DFT results

CdHg2Zn2S5(11-20) surface (R3m), 4.0 Å thick film / r²SCAN / surface energy: 0.3 J/m²
Hf2CSb (P63/mmc), (11-20) surface, 8.4 Å film / HSE06 (remark: doubtful: it includes the strain energy of another functional's geometry) / surface energy: 1.8 J/m²